Relaxed structures from a DFT study of the reaction O-H* + SiMe(NMe2)3 → O-SiMe(NMe2)2* + HNMe2 (first ligand exchange) on α-cristobalite SiO2(101) with 4.9 single silanols per nm²

They can include metastable forms, forms that only their symmetry keeps from distorting, and reference structures, such as a clean host or a free molecule. Many lattices were held, and may come from another functional. Learned potentials proposed many of the starting structures, and made any amorphous part.

A slab (5 C, 30 H, 2 N, 64 O and 33 Si atoms), relaxed in r2SCAN+rVV10 with the first 40 atoms held:
134
Lattice="12.8567 0 0 -2.0524 12.6918 0 0 0 27.5" pbc="T T F"
H 7.08 2.814 6
H 3.353 5.987 6
H -0.375 9.16 6
H 8.755 12.333 6
H 1.73 0.184 6.474
H 10.859 3.357 6.474
H 7.132 6.53 6.474
H 3.405 9.703 6.474
O 5.86 1.102 7.332
O 2.133 4.275 7.332
O 11.262 7.448 7.332
O 7.535 10.621 7.332
Si 6.589 2.542 7.355
Si 2.862 5.715 7.355
Si -0.866 8.888 7.355
Si 8.264 12.061 7.355
Si 2.254 0.294 7.843
O 9.266 0.518 7.774
Si 11.383 3.467 7.843
O 5.539 3.691 7.774
Si 7.656 6.64 7.843
O 1.812 6.864 7.774
Si 3.929 9.813 7.843
O 10.942 10.037 7.774
O 0 2.816 7.898
O 9.129 5.989 7.898
O 5.402 9.162 7.898
O 1.675 12.335 7.898
Si 5.232 0.017 8.345
O 2.383 1.84 8.29
Si 1.505 3.19 8.345
O 11.512 5.013 8.29
Si 10.634 6.363 8.345
O 7.785 8.186 8.29
Si 6.907 9.536 8.345
O 4.058 11.358 8.29
O 7.806 2.577 8.414
O 4.078 5.75 8.414
O 0.351 8.923 8.414
O 9.48 12.096 8.414
Si 9.107 1.721 8.85
O 10.409 2.677 8.865
Si 5.377 4.889 8.855
O 6.679 5.847 8.867
Si 1.651 8.069 8.861
O 2.959 9.018 8.866
Si 10.777 11.238 8.851
O -0.774 12.191 8.868
O 5.276 0.657 9.82
O 1.533 3.829 9.827
O 10.66 7.009 9.822
O 6.916 10.155 9.835
O 5.181 4.291 10.344
O 10.54 10.672 10.345
O 8.927 1.153 10.352
O 1.452 7.547 10.381
Si 4.585 0.389 11.247
O 0.06 2.171 11.236
O 9.154 5.371 11.219
O 1.761 11.658 11.199
Si 0.862 3.581 11.267
Si 9.968 6.772 11.254
O 5.463 8.536 11.322
Si 6.256 9.949 11.291
O 3.546 1.593 11.545
O -0.143 4.8 11.6
O 8.966 7.992 11.586
O 5.263 11.186 11.591
Si 9.395 1.395 11.883
Si 5.637 4.503 11.886
Si 1.906 7.743 11.929
Si 11.048 10.873 11.869
O -0.337 10.248 12.039
O 7.119 3.918 12.149
O 10.855 0.769 12.162
O 9.521 2.965 12.242
O 5.728 6.072 12.241
O 3.371 7.115 12.166
O -1.681 12.438 12.256
O 5.729 0.43 12.391
Si 12.408 1.131 12.378
O 2.016 3.569 12.404
Si 8.661 4.327 12.364
O 11.12 6.763 12.391
Si 4.924 7.461 12.419
O 2.013 9.295 12.379
O 7.43 9.978 12.407
Si 1.183 10.687 12.374
Si 3.334 2.682 12.727
Si -0.405 5.916 12.747
Si 5.03 12.301 12.742
O 8.323 0.646 12.831
O 4.598 3.69 12.83
Si 8.743 9.099 12.751
O 10.016 10.094 12.847
O 0.846 6.935 12.854
O -0.203 1.814 13.841
O 8.894 5.021 13.825
O 1.279 11.516 13.761
O 5.121 8.042 13.92
H 3.174 0.916 14.069
O 3.033 1.878 14.116
H 9.807 4.992 14.148
H 0.712 1.782 14.159
O -0.757 5.179 14.159
H 8.687 7.43 14.245
H 6.017 8.272 14.199
O 8.42 8.355 14.164
O 4.85 11.555 14.15
H -0.404 4.29 14.29
H 1.956 11.313 14.49
H 3.507 9.182 15.204
H 7.075 11.13 15.207
H 5.435 1.379 15.392
H 1.775 9.236 15.595
H 7.176 1.423 15.678
Si 4.372 11.8 15.696
C 2.769 9.58 15.903
N 2.805 11.049 15.903
C 6.244 0.932 15.98
C 6.943 10.902 16.266
H 7.324 9.886 16.438
H 0.813 11.294 16.528
N 5.542 10.993 16.636
H 3.897 0.017 16.785
C 1.818 11.618 16.822
H 7.568 11.596 16.849
H 2.977 9.17 16.901
H 6.073 1.18 17.032
H 1.983 11.297 17.86
C 5.3 10.685 18.028
H 5.613 9.657 18.262
H 4.235 10.768 18.265
H 5.847 11.359 18.705

A slab (5 C, 30 H, 2 N, 64 O and 33 Si atoms), relaxed in r2SCAN+rVV10 with the first 40 atoms held:
134
Lattice="12.8567 0 0 -2.0524 12.6918 0 0 0 27.5" pbc="T T F"
H 7.08 2.814 6
H 3.353 5.987 6
H -0.375 9.16 6
H 8.755 12.333 6
H 1.73 0.184 6.474
H 10.859 3.357 6.474
H 7.132 6.53 6.474
H 3.405 9.703 6.474
O 5.86 1.102 7.332
O 2.133 4.275 7.332
O 11.262 7.448 7.332
O 7.535 10.621 7.332
Si 6.589 2.542 7.355
Si 2.862 5.715 7.355
Si -0.866 8.888 7.355
Si 8.264 12.061 7.355
Si 2.254 0.294 7.843
O 9.266 0.518 7.774
Si 11.383 3.467 7.843
O 5.539 3.691 7.774
Si 7.656 6.64 7.843
O 1.812 6.864 7.774
Si 3.929 9.813 7.843
O 10.942 10.037 7.774
O 0 2.816 7.898
O 9.129 5.989 7.898
O 5.402 9.162 7.898
O 1.675 12.335 7.898
Si 5.232 0.017 8.345
O 2.383 1.84 8.29
Si 1.505 3.19 8.345
O 11.512 5.013 8.29
Si 10.634 6.363 8.345
O 7.785 8.186 8.29
Si 6.907 9.536 8.345
O 4.058 11.358 8.29
O 7.806 2.577 8.414
O 4.078 5.75 8.414
O 0.351 8.923 8.414
O 9.48 12.096 8.414
Si 9.109 1.722 8.848
O 10.409 2.679 8.864
Si 5.378 4.891 8.854
O 6.679 5.848 8.866
Si 1.649 8.066 8.855
O 2.955 9.019 8.868
Si 10.777 11.238 8.852
O -0.773 12.19 8.868
O 5.255 0.637 9.833
O 1.538 3.835 9.823
O 10.666 7.014 9.819
O 6.907 10.157 9.836
O 8.942 1.152 10.349
O 5.192 4.3 10.348
O 10.55 10.671 10.347
O 1.436 7.512 10.36
O 0.108 2.145 11.231
O 9.167 5.37 11.209
Si 4.598 0.397 11.282
Si 0.871 3.575 11.262
Si 9.978 6.772 11.252
O 5.459 8.54 11.325
Si 6.258 9.949 11.3
O 1.747 11.677 11.282
O 3.573 1.608 11.595
O -0.167 4.767 11.594
O 8.974 7.988 11.586
O 5.268 11.182 11.628
Si 9.422 1.4 11.875
Si 5.664 4.52 11.884
Si 1.916 7.682 11.899
Si 11.056 10.858 11.873
O -0.332 10.217 12.045
O 7.14 3.915 12.14
O 3.385 7.055 12.1
O 10.883 0.772 12.152
O 9.553 2.972 12.229
O 5.772 6.088 12.242
O 2.029 9.237 12.339
O -1.659 12.419 12.271
O 5.755 0.433 12.407
Si 12.439 1.119 12.379
O 2.029 3.603 12.394
Si 8.682 4.325 12.356
O 11.133 6.758 12.386
Si 4.919 7.452 12.406
O 7.438 9.966 12.408
Si 1.194 10.619 12.38
Si 3.348 2.73 12.743
Si -0.407 5.887 12.74
O 8.349 0.665 12.824
O 4.62 3.726 12.836
O 0.864 6.882 12.838
Si 8.749 9.087 12.758
O 10.022 10.085 12.849
Si 5.059 12.311 12.773
O -0.176 1.811 13.838
O 8.912 5.017 13.818
O 1.344 11.344 13.836
O 5.031 8.035 13.912
H 9.824 4.988 14.145
H 0.738 1.782 14.16
O 2.998 1.992 14.155
O -0.768 5.155 14.152
H 8.674 7.405 14.234
H 5.899 8.309 14.232
O 8.444 8.34 14.17
O 4.899 11.624 14.21
H 3.361 1.105 14.276
H -0.411 4.269 14.291
H 1.794 10.851 14.531
H 8.401 11.404 14.948
H 10.142 1.166 15.132
H 3.56 9.861 15.187
H 6.571 1.779 15.287
Si 5.227 12.121 15.759
H 7.322 10.333 15.869
C 7.835 11.297 15.886
H 5.264 0.804 15.954
C 6.337 1.01 16.031
C 9.572 0.991 16.058
N 6.882 12.381 16.056
H 8.834 1.788 16.158
C 3.584 9.945 16.276
H 3.706 8.927 16.665
H 2.611 10.316 16.653
N 4.695 10.78 16.685
H 8.561 11.28 16.71
H 10.278 1.074 16.896
H 6.513 1.437 17.022
C 4.925 10.75 18.117
H 5.154 9.728 18.449
H 5.775 11.386 18.374
H 4.049 11.094 18.691
